DFT results

HSE06+D3(BJ)//r2SCAN+rVV10 run on adsorbed Cu monomer on fully H-capped Si(111) (one H per topmost Si), prior to any reaction with the substrate (remark: the same calculation in r2SCAN+rVV10 missed its lab check; an atom lies within the surface) finished: binding energy against the free atom (positive if bound) = 1.71 eV
rev-vdW-DF2 run on single Co adatom on α-cristobalite SiO2(101) with 4.9 Si-CH3 per nm², prior to any reaction with the substrate (remark: the same calculation in r2SCAN+rVV10 missed its lab check; rests on an intact structure that is metastable against reacting with the surface) finished: binding energy against the free atom (positive if bound) = 0.34 eV
RPBE run on one Co adatom on F/TiN(111) (θ_F = 1 ML, F on the sites of the next N layer), prior to any reaction with the substrate (remark: the same calculation in r2SCAN+rVV10 missed its lab check; rests on an intact structure that is metastable against reacting with the surface; an idealized termination) finished: binding energy against the free atom (positive if bound) = 0.76 eV
RPBE run on single Ta adatom on θ-TaN(0001), with a full layer of NH in the places of the next N, reacted surface configurations included (remark: the same calculation in r2SCAN+rVV10 missed its lab check; it reacts with the surface, and a lower structure may well be missing; an idealized termination) finished: binding energy against the free atom (positive if bound) = 7.74 eV